Calculated properties

When the dissociation step *CHC → *CH + *C on the Al-terminated (100) facet of NiAl is calculated with r²SCAN+rVV10//rev-vdW-DF2 (remark: not checked against measurements), the reaction energy with each species adsorbed separately is -0.91 eV.

We ran optB88-vdW on rev-vdW-DF2 geometries on an ordered monolayer of the phosphonic acid C18H39O3P (R-PO(OH)2 → RPO3H* + H*, R = octadecyl, H* on a surface anion) on bare (101̄0) surface of GaN (3.04 molecules per nm², 1 per cell) (remark: this kind of calculation missed its lab check; such changes were mostly too negative; protons moved, so the layer isn't quite the equation's product) and found that its work function change upon coating (vacuum level shift, no band bending) is 0.49 eV.

We ran r²SCAN on nitrogen on the oxygen site near the interface of a-Al₂O₃ on a-InGaZn₄O₇ (0.0 Å into the amorphous Al2O3 from interface 1, at a site bonded to 2 Al + 2 Zn, Fermi level at the VBM of amorphous InGaZn4O7, against N2 molecules and O2 molecules) (remark: one site in one model; includes a wider rearrangement of the stack; not checked against measurements) and found that its E_form(q = +2) is 3.60 eV.

We ran transition-state theory on RPBE//r²SCAN+rVV10 on the etch step NF3(g) → 2 F (each on 3 Ni) + NF (on 3 Ni) (NF3 breaking its N-F bond) on pristine Ni(111) surface (0.83 nm² cell) (remark: not checked against measurements) and found that its base-10 logarithm of the forward rate per unoccupied site in s⁻¹, from the gas at 1 Torr, 250 °C is -3.1 and its base-10 logarithm of the forward rate per unoccupied site in s⁻¹, from the gas at 1 Torr, 600 °C is -0.8.

We ran r²SCAN on HSE06 geometries on antisite B on the N sublattice (B_N) in cubic BN (charge -1, spin 1/2, about C3v symmetry, nucleus: N with 4 B at 1.55 to 1.57 Å, 2.64 Å from the atom with the most spin, mean of 3 alike) and found that its ¹⁴N quadrupole coupling constant e²qQ/h is 0.28 MHz and its Voronoi spin population of the atom is 0.026 electrons.

We ran r²SCAN on an O atom (bonded to 2 In and 2 Zn; 3.62 Å from the defect) at interstitial H (charge +1; as a hydroxyl; nearest metals In at 2.6 Å, In at 2.6 Å, In at 2.7 Å, Zn at 2.8 Å and Zn at 2.9 Å) in a-InZnO (In:Zn = 2:1) (remark: not checked against measurements; a learned potential made the glass; without the cell's charged background, about 0.2 eV higher per unit of positive charge; with the core hole its sign may differ) and found that its O 1s BE shift (initial state only) vs. mean O BE of the defect-free film is 0.10 eV and its ΔEB(O 1s, initial state) with respect to the same site in the defect-free cell is -0.02 eV.

We ran r²SCAN+rVV10 on Ca adatom on free-standing 1L 1H-WS₂ with a WS6 nanopore (one W and all six S bonded to it absent) (remark: not checked against measurements; the empty opening is metastable; leaving the opening costs more) and found that its energy barrier for passing through the monolayer from the landing site is 0.68 eV.

We ran r²SCAN on HSE06 geometries on Ca on Al's site next to interstitial H in alpha-Al2O3 [R-3c] (charge +2, spin 1, about C1 symmetry, nucleus: O with 3 Al at 1.87 to 1.97 Å, 1 O at 2.14 Å and 1 Ca at 2.16 Å, 5.79 Å from the atom with the most spin) (remark: in a test radical the isotropic part was over 25% off the all-electron value) and found that its isotropic part of the ¹⁷O hyperfine tensor is -40.8 MHz and its ¹⁷O dipolar hyperfine coupling T (A∥ = a_iso + 2T) is -35.1 MHz.

When the aqueous conversion of [MoO2(C2HO4)2(H2O)] (octahedral, singlet, ligand bound by 3 carboxyl O, protonated at carboxyl O ×2) to [MoO2(C2HO4)2] (octahedral, singlet, ligand bound by 4 carboxyl O, protonated at carboxyl O ×2) (balanced by liquid water; ligand, in any protonation state: oxalate) is calculated with ωB97M-V/SMD//B3LYP-D4 with 12 explicit outer waters and a learned potential's vibrations (remark: not checked against measurements; unsure by about 10 kJ/mol), the Gibbs energy change under standard-state conditions at 25 °C is 2.0 kJ/mol.

We ran HISS on the vacancy–Hf complex (V_N–Hf_Si) in β-Si₃N₄ [#176] (on the N site with 3 Si neighbours at a mean 1.73 Å, net spin 1 μB at charge +2 and 0 μB at charge +1) (remark: one charge is never the lowest (negative U); one vibration describes it poorly; such values missed their lab check) and found that its Huang–Rhys factor S for relaxation in charge state +2 from the geometry of charge state +1 is 52, its 1D effective phonon energy ħΩ, charge +2, +2/+1 CCD is 25 meV, its Huang–Rhys factor S for relaxation in charge state +1 from the geometry of charge state +2 is 45, its 1D effective phonon energy ħΩ, charge +1, +2/+1 CCD is 35 meV and its FWHM at 0 K of the luminescence from electron capture by a centre of charge +2 is 0.49 eV.

When an ordered monolayer of the alcohol C8H18O (R-OH → RO* + ½ H2, R = octyl) on clean iridium (111) surface (3.93 molecules per nm², 1 per cell) is calculated with rev-vdW-DF2 (remark: this kind of calculation missed its lab check; such tilts were far too large), the cant angle of the chains from the surface normal is 48 degrees.

When gaseous SO2Cl (name: chlorodioxosulfur) is calculated with G0W0@ωB97X-D3(BJ)//ωB97X-D3(BJ) (remark: not checked against measurements), the binding energy of occupied level 13, counted from the highest, with levels of like energy grouped is 17.9 eV, the binding energy of occupied level 14, counted from the highest, with levels of like energy grouped is 20.7 eV, the binding energy of occupied level 15, counted from the highest, with levels of like energy grouped is 21.4 eV, the binding energy of occupied level 16, counted from the highest, with levels of like energy grouped is 27.0 eV, the binding energy of occupied level 17, counted from the highest, with levels of like energy grouped is 32.7 eV and the binding energy of occupied level 18, counted from the highest, with levels of like energy grouped is 35.3 eV.

We ran RPBE//r²SCAN+rVV10 on the reaction Ga(OCH3)* + F* + CH3OH(g) → Ga(OCH3)2* + HF(g) at a top Ga atom (originally bonded to 6 F) on GaF3(01-12) at its sixfold site (2.01 nm² cell) (remark: not checked against measurements; a state may be metastable) and found that its ΔE_rxn for the ligand-uptake step is 0.37 eV.

When the reaction Ru(C2H5)Cp(CO)2* → Ru(C2H5)(CO)2* + (Cp)* on Ru(0001) precovered with 3.8 NH per nm² (1.59 nm² cell) is calculated with RPBE//rev-vdW-DF2 (remark: DFT didn't follow the whole path; the clean surface's value is doubtful; it binds differently on the clean surface), the transition-state energy relative to that on the clean surface, both referenced to the gas phase is 0.60 eV.

We ran r²SCAN on a Co atom occupying an Al lattice site (Co_Al) in wurtzite AlN (net spin 5 μB at charge +1 and 4 μB at charge 0) (remark: such barriers missed their lab check, and real ones can be far lower) and found that its classical hole trapping barrier from configuration-coordinate potential energy curves, defect charge 0 before capture is 0.00 eV and its Marcus-theory energy barrier to hole capture, initial charge 0 is 0.00 eV.

We ran PW6B95-D3(BJ)//ωB97X-D3(BJ) on the gas-phase ligand exchange ZrH2F2 + SiH4 → ZrH3F + SiH3F (remark: not checked against measurements) and found that its 298 K reaction enthalpy is 118.7 kJ/mol.

When the gas-phase ligand exchange Ir(acac)3 + BH3 → IrH(acac)2 + BH2OC(CH3)(CHC(CH3)(O)) (acac: acetylacetonate) is calculated with ωB97M-V//ωB97X-D3(BJ) (remark: not checked against measurements), the relative enthalpy ΔH of the singlet TS in step 2 of 2 at 298 K (separated reactants as zero) is -39.6 kJ/mol.

We ran HSE on a Nb atom occupying a Zr lattice site (Nb_Zr) in monoclinic ZrO₂ [#14] (charge 0, spin 1/2, about C1 symmetry, nucleus: Nb with 7 O at 2.00 to 2.27 Å, part of the defect and with the most spin) and found that its Voronoi spin population of the atom is 0.771 electrons, its site-projected net spin of s character (PAW sphere) is 0.006 electrons, its p contribution to the site's PAW-sphere spin magnetisation is 0.007 electrons and its atomic d spin population ρd (PAW sphere) is 0.753 electrons.

We ran GGA-PBEsol on randomly placed As atoms on Al sites in Al [Fm-3m] (2.9 per 100 lattice sites) and found that its typical spacing from one arsenic atom to the closest other arsenic atom is 4.52 Å, its typical nearest-neighbor distance from As to Al is 2.79 Å and its typical spacing from one aluminum atom to the closest other aluminum atom is 2.82 Å.

When P on Ge's site next to Sb on Si's site in zinc-blende SiGe [F-43m] (an ordered alloy, charge +1, spin 1/2, about C3v symmetry, nucleus: Ge with 4 Si at 2.39 to 2.40 Å, 8.19 Å from the atom with the most spin, mean of 3 alike) is calculated with HSE (remark: the isotropic part lacks core polarization), the ⁷³Ge A-tensor principal component with the smallest absolute value is -11.3 MHz, the intermediate-magnitude principal value of the ⁷³Ge hyperfine tensor is -11.5 MHz and the largest-magnitude principal value of the ⁷³Ge hyperfine tensor is -13.1 MHz.

We ran r²SCAN ΔSCF on r²SCAN+rVV10 geometries on a C atom (in C3H11AlNO3; bonded to 3 H and N; one of 3 alike) of the adsorbed product of the step O-AlH2(NMe3)* + O3 → O-AlH(NMe3)(OOOH)* (earlier: AlH3(NMe3) binds at O-H and loses H as H2) on silanol-terminated SiO₂ (α-cristobalite, (101) face) with 4.9 single ≡Si–OH sites per nm² (coverage 0.61 per nm²) (remark: its lab check passed, but had no case like this; the product may have lower forms) and found that its C 1s binding energy (referenced to the vacuum level of the adsorbate-free surface, calibrated to one measured line) is 292.26 eV.

When a vacancy on the Ga site near the interface of HfO₂ and GaN (0001) (0.9 Å into the GaN from interface 1, the Ga face, (0001), of GaN against HfO2, at a site bonded to 3 N + 1 O) is calculated with HISS (remark: one site in one model; a metastable level in HSE06; includes a wider rearrangement of the stack; the same calculation in HSE06 missed its lab check), the ε(0/-1) − E_VBM, GaN is 1.71 eV.

When gaseous ZrCl3(OiPr) (name: trichloro(isopropoxo)zirconium) is calculated with binary-encounter-Bethe (BEB) theory on G0W0 levels//ωB97X-D3(BJ) (remark: not checked against measurements), the electron collisional ionisation rate coefficient in a Maxwellian plasma with kT_e = 2 eV is 3.8e-16 m³/s, the electron collisional ionisation rate coefficient in a Maxwellian plasma with kT_e = 3 eV is 3.9e-15 m³/s, the electron collisional ionisation rate coefficient in a Maxwellian plasma with kT_e = 5 eV is 2.9e-14 m³/s and the electron collisional ionisation rate coefficient in a Maxwellian plasma with kT_e = 10 eV is 1.6e-13 m³/s.

When the reaction Si-O + HCl → Si-Cl + H-O of one molecule with one Si-O bond in boron-doped amorphous silica (4 B per 15 Si, Si₃₀B₈O₇₂ supercell) (at one 1.61 Å bond picked as typical, with the attacked Si bonded to 4 O, and the leaving O to 2 Si at an angle of 144° to the bond) is calculated with r²SCAN+rVV10 (remark: barely checked against measurements; the glass is a bond-switching model; probably about 0.2 eV too low, to judge by coupled cluster on molecules), the saddle-point energy (isolated molecule + pristine glass taken as zero) is 1.51 eV and the Ea (from the molecule's lowest state next to the bond) is 1.92 eV.

We ran r²SCAN+rVV10//rev-vdW-DF2 on the cleavage reaction N₂H₄(a) → 2 NH₂(a) on the (CH₃)₃CN-covered Mo(321) facet (3.0 (CH₃)₃CN per square nanometre) (1.67 nm² cell) (remark: not checked against measurements; the layer has a lower arrangement that the search missed; the search may have missed a lower arrangement of the layer) and found that its reaction energy with each species adsorbed separately is -3.62 eV.

We ran HISS on a C dangling bond (backed by three Si) with added OH near the interface of SiO2 on the polar faces of 4H-SiC (0.9 Å into the 4H-SiC from interface 2, the C face, (000-1), of 4H-SiC against SiO2) (remark: one site in one model; the site was built around H, so may be tight; a lower structure may be missing; its depth differs with its charge; not checked against measurements) and found that its passivation reaction energy (negative if exothermic) exchanging atoms with O2 molecules and H2 molecules (Fermi level at mid-gap of 4H-SiC) is -2.44 eV and its passivation energy using H₂O, liberating 1/2 H₂, negative when exothermic, with EF at gap centre of 4H-SiC is 0.32 eV.

When a C atom (bonded to 2 H, C and Ga; one of 3 alike) of intact adsorbed GaEt3 on clean anatase TiO₂(101) surface (coverage 0.86 per nm²) is calculated with r²SCAN ΔSCF on r²SCAN+rVV10 geometries (remark: its lab check passed, but had no case like this), the C 1s binding energy (referenced to the vacuum level of the adsorbate-free surface, calibrated to one measured line) is 288.46 eV.

We ran r²SCAN+rVV10 with PBEsol's Born charges and ε∞ on a periodic (101) heterostructure of rutile-structured TiO₂ and ZrO₂ (2 and 2 cation planes in turn, stress-free, space group P21/c, the ideal rutile cell's axes, single domain at 0 K and fixed strain) (remark: this method missed its lab check; undoped rutile TiO2 comes out much too soft) and found that its lowest principal static k-value is 49.5, its middle eigenvalue of ε_static is 63.4 and its largest principal zero-frequency dielectric constant is 99.4.

We ran LC-ωPBE-D3(BJ)/SMD//B3LYP-D4 on aqueous Al-N scission with H₃PO₄ as the etching species (Al(OH)₂(H₂O)-NHAl(OH)₂(H₂O) cluster for AlN) (3 further explicit waters, etchant at 1 mol/L, a path on which the metal first binds the new group) (remark: this method missed its lab check; the change with temperature is unreliable; the metal has fewer neighbors than in many solids, so may react far more easily than its film; the metal may hold too few waters; ωB97M-V's barriers on metals are below measured ones; forms with a further bridge, which can be much lower, were left out) and found that its log10 k (Eyring, per bond, k in s⁻¹, 80 °C, 1 M etchant) is 3.9 and its log10 k (Eyring, per bond, k in s⁻¹, 160 °C, 1 M etchant) is 5.7.

When the reaction SiHCl3* → SiCl3* + H* on Si-terminated tetragonal MoSi2(112) precovered with 3.6 (Cp) per nm² (1.65 nm² cell) is calculated with RPBE//rev-vdW-DF2 (remark: the barrier may be too high, as the path starts above the reactants' lowest state; the layer rearranges into a higher form than its reference, and a lower one may exist; the search may have missed a lower arrangement of the layer; the barrier may be too low, as DFT didn't follow the whole path; the reactant is unbound in this method, so this means little), the activation barrier relative to the adsorbed reactant is 2.39 eV.

When a Ga atom (bonded to 5 O; to 4 O without the defect; 2.87 Å from the defect) at an O vacancy holding two H (charge +2; as one H on metal and a hydroxyl; the missing O was bonded to 3 Ga; nearest metals Ga at 1.8 Å, Ga at 1.8 Å, Ga at 2.3 Å, Ga at 2.9 Å and Ga at 3.3 Å) in amorphous Ga2O3 is calculated with r²SCAN (remark: such values missed their lab check; a learned potential made the glass), the ⁷¹Ga C_Q is 10.1 MHz and the ηQ is 0.43.

We ran B2GP-PLYP-D3(BJ)//ωB97X-D3(BJ) on gas-phase dissociative attachment (e + WF₅(NiPr₂) → NiPr₂ + WF₅⁻) (remark: not checked against measurements) and found that its reaction threshold energy from thermochemistry at 0 K is 1.06 eV.